r2SCAN gives HfZr3Sb2 (P1) an average DOS within approximately ±0.4 eV of the Fermi level of 0.626 states/eV per atom and an enthalpy of mixing ΔH_mix from the I4/mmm end members Zr2Sb and Hf2Sb of 0.371 meV atom⁻¹.